| Compound | Case | Theory | Remark | Result |
|---|---|---|---|---|
| amorphous Si3N4 with 4.3×10¹⁴ cm⁻² NH2 and 4.3×10¹⁴ cm⁻² NH | reaction [C2H3O2]* + Mo(C6H6)2 → [C2H3O2]Mo(C6H6)* + C6H6 at a full inhibitor layer of acetic acid (bound by AcOH + NH2* → C2H3O2* + NH3; 4.3 per nm²), less one molecule per cell,, 1.16 nm² supercell | ωB97M-V//r²SCAN+rVV10 | not checked against measurements; a structure isn't fully relaxed; from a constrained structure, not a true saddle; its edge-sharing tetrahedra may be unusually reactive; one patch of a glass that a learned potential made; the slab has a lower form; the true top may be higher | transition-state level, with the zero of energy at the separated reactants -0.19 eV |
| organosilicate glass (SiCOH) with CH2 as a quarter of its bridges (modelled as Si32C16O48H32) | reaction Si-C + H2 → Si-H + H-C of one molecule with one Si-C bond, at one 1.88 Å bond picked for a low transition state, with the attacked Si bonded to 1 O and 3 C, and the leaving C to 2 H and 2 Si at angles of 107°, 108° and 117° to the bond | r²SCAN on r²SCAN+rVV10 geometries | barely checked against measurements; the glass is a bond-switching model; other bonds change too; probably about 0.2 eV too low, to judge by coupled cluster on molecules | TS energy (relative to the isolated molecule and bare glass) 2.67 eV; energy barrier relative to the most stable pre-reaction complex at the bond 2.58 eV |
| a-SiO2 (4.1 OH/nm²) | reaction O-H* + InCp → O-In* + CpH (InCp = (cyclopentadienyl)indium) at a full inhibitor layer of (dimethylamino)trimethylsilane (bound by SiMe3(NMe2) + H* → SiC3H9* + C2H7N; 2.8 per nm²), 1.45 nm² supercell | optB88-vdW//r²SCAN+rVV10 | not checked against measurements; one patch of a glass that a learned potential made; the slab has a lower form | transition-state level, with the zero of energy at the separated reactants 0.95 eV; reaction barrier from the adsorbed state 1.54 eV; change in transition-state energy due to the inhibitor (inhibited − uninhibited, most favorable site on each) 1.15 eV; energy change of reaction from isolated reactants to adsorbed products -0.32 eV; reaction energy from the separated reactants to the separated products 0.05 eV |
| amorphous Al2O3 with 7.2 OH per nm² | reaction [C2F3O2]* + MoO2Cl2 → Cl* + [C2F3O2]MoO2Cl* at a full inhibitor layer of CF3COOH (bound by CF3COOH + OH* → C2O2F3* + H2O; 3.6 per nm²), 1.11 nm² cell | optB88-vdW//r²SCAN+rVV10 | not checked against measurements; one patch of a glass that a learned potential made; the slab has a lower form | transition-state level, with the zero of energy at the separated reactants 0.57 eV; reaction barrier from the adsorbed state 1.37 eV |
| bare Mo(110) | reaction MoO2Cl2 → MoO2Cl2* (between the inhibitors) at a full inhibitor layer of hexafluoroacetylacetone (enol) (bound by Hhfac → C5HO2F6* + ½ H2; 2.6 per nm²), 1.54 nm² cell | rev-vdW-DF2//r²SCAN+rVV10 | not checked against measurements; the inhibitors move aside, over an unknown barrier; the top may be a constrained point on the way into the layer | transition-state level, with the zero of energy at the separated reactants 0.92 eV; reaction barrier from the adsorbed state 1.22 eV |
| clean (0001) surface of ruthenium | reaction Ru(acac)2(CO)2 → Ru(acac)2(CO)* + CO* (Ru(acac)2(CO)2 = bis(acetylacetonato)dicarbonylruthenium) at a full inhibitor layer of aniline (bound by aniline → C6H6N* + ½ H2; 1.9 per nm²), less one molecule per cell,, 1.57 nm² supercell | rev-vdW-DF2//r²SCAN+rVV10 | not checked against measurements | transition-state level, with the zero of energy at the separated reactants -2.39 eV; reaction barrier from the adsorbed state 0.11 eV; change in transition-state energy due to the inhibitor (inhibited − uninhibited, most favorable site on each) 0.60 eV; energy change of reaction from isolated reactants to adsorbed products -3.01 eV |
| a-HfO2 (6.7 OH/nm²) | reaction O-[C6H11]* + HfCp(NMe2)3 → O-Hf(C5H5)(NMe2)2* + [C6H11]NMe2 (HfCp(NMe2)3 = (cyclopentadienyl)tris(dimethylamido)hafnium) at a full inhibitor layer of 3-hexyne (bound by hexyne + H* → C6H11*; 2.5 per nm²), 1.19 nm² supercell | HSE06-D3(BJ)//r²SCAN+rVV10 | not checked against measurements; a higher saddle may lie on the way; an unconfirmed saddle; one patch of a glass that a learned potential made | transition-state level, with the zero of energy at the separated reactants 1.75 eV; reaction barrier from the adsorbed state 2.55 eV |
| clean (111) surface of copper | reaction Hf(NO3)4 → HfN4O12* (with its ring open) at a full inhibitor layer of butanethiol (bound by BuSH → C4H9S* + ½ H2; 6.1 per nm²), less one molecule per cell,, 1.48 nm² supercell | rev-vdW-DF2//r²SCAN+rVV10 | not checked against measurements; from a constrained structure, not a true saddle; the inhibitors move aside, over an unknown barrier; the top may be a constrained point on the way into the layer | transition-state level, with the zero of energy at the separated reactants 1.57 eV |
| bare TiN(100) | reaction [C6H4N3]* + MoCl5 → Cl* + [C6H4N3]MoCl4* at a full inhibitor layer of benzotriazole (bound by benzotriazole → C6H4N3* + ½ H2; 5.0 per nm²), 1.78 nm² cell | r²SCAN+rVV10 | not checked against measurements; a structure isn't fully relaxed; from a constrained structure, not a true saddle | transition-state level, with the zero of energy at the separated reactants 4.90 eV |
| Si(100)-(2×1), with one H on each dimer atom | reaction Si-H* + RuO4 → Si-(RuO4·H)*, 1.18 nm² cell | HSE06-D3(BJ)//r²SCAN+rVV10 | r2SCAN+rVV10 missed its lab check on barriers; a lower path may exist | transition-state level, with the zero of energy at the separated reactants -0.22 eV |
| hydroxylated monoclinic ZrO2(-111) with 4.5 bridging OH nm⁻² | reaction [C6H6N]* + Ru(tmm)(CO)3 → [C6H6N]Ru(tmm)(CO)2* + CO (Ru(tmm)(CO)3 = tricarbonyl(trimethylenemethane)ruthenium) at a full inhibitor layer of aniline (bound by aniline + OH* → C6H6N* + H2O; 2.3 per nm²), 1.33 nm² supercell | ωB97M-V//r²SCAN+rVV10 | not checked against measurements; an unconfirmed saddle | transition-state level, with the zero of energy at the separated reactants 0.93 eV; reaction barrier from the adsorbed state 1.86 eV |
| organosilica glass (SiCOH) with equimolar CH3 and Si (model composition Si22C22O33H66) | reaction Si-CH3 + HF → Si-F + CH4 of one molecule with one Si-CH3 bond, attack on Si bonded to 3 O and 1 C, cleaving one typical 1.84 Å bond to C that carries 3 H and 1 Si, at 110°, 111° and 113° to that bond | rev-vdW-DF2 on r²SCAN+rVV10 geometries | barely checked against measurements; the glass is a bond-switching model; probably about 0.2 eV too low, to judge by coupled cluster on molecules | TS energy (relative to the isolated molecule and bare glass) 1.49 eV; energy barrier relative to the most stable pre-reaction complex at the bond 1.98 eV |